Calculated properties

| Crystal | Case | Theory | Shortest Zn-H distance [Å] |
|---|---|---|---|
| single Zn adatom on freestanding graphene with a divacancy passivated by 4 H atoms, one per edge atom | relaxed adsorption geometry | r²SCAN+rVV10 | 3.26 |